Simulation summary

| Crystal | Symmetry | Theory | Remark | Energy of mixing from SiGe and SiC in the F-43m structure [meV/atom] |
|---|---|---|---|---|
| Si2GeC | P-4m2 | PBEsol | doubtful: the cell and its end members may not have kept one structure | 433.2 |